| formula | space group | system | functional | result |
|---|---|---|---|---|
| Ir5Co | No. 38 | spins up-down-up-down | r2SCAN | DOS within ~0.4 eV of EF 1.092 states/eV per atom; highest spin moment of any atom 1.951 μB |
| CaPdSn2 | No. 63 | - | HSE06 | average volume per atom 24.7 Å^3/atom |